Simulation summary

formula & space group & system & functional & calculated band gap [eV] & lab value \\
\hline
tetragonal ZrBi intermetallic & #129 & - & LDA (VWN) & 0.00 & - \\
orthorhombic calcium cadmium antimonide (Ca₂CdSb₂) & #62 & (010)-oriented surface, 9.2 Å film & r2SCAN & 1.03 & - \\
rhombohedral indium sulfide & #167 & (101̄0)-oriented surface, 7.6 Å film & sX-LDA & 2.09 & bulk In2S3 (β, I41/amd): band gap = 2.0 eV \\
monoclinic Sc₂InGa₄AlAs₈ & #6 & - & HSE06 & 1.20 & - \\